| Compound | Case | Functional | Remark | Result |
|---|---|---|---|---|
| the (32-53) twin boundary in hcp Ru | - | r2SCAN | not checked against measurements | W_sep 4.93 J/m2 |
| amorphous InGaZnO₄ | O atom (neighbours Ga at 1.85 Å (which has 4 O), Zn at 1.87 Å (3 O), In at 2.27 Å (6 O), In at 2.39 Å (6 O); 3.02 Å from the defect) at an O vacancy (charge 0; the missing O was bonded to 2 Ga and 1 Zn; nearest metals Ga at 1.6 Å, Ga at 1.6 Å, Zn at 2.0 Å, Zn at 3.8 Å and In at 3.8 Å), 1 eV smearing, energy calibration from the experimental ZnO peak position | LAK with a full core hole on r²SCAN geometries | such values missed their lab check; a learned potential made the glass | E_onset (O K-edge, σ = 0.25 Mb) 531.86 eV; centre of gravity of the oxygen K-edge X-ray absorption spectrum over 528–548 eV 538.64 eV; photon energy of the 1st of 3 absorption maxima at the oxygen K edge 535.7 eV; energy of the 2nd of 3 maxima in the oxygen K-edge X-ray absorption spectrum 538.2 eV; O K-edge photoabsorption peak location (no. 3 of 3) 546.8 eV |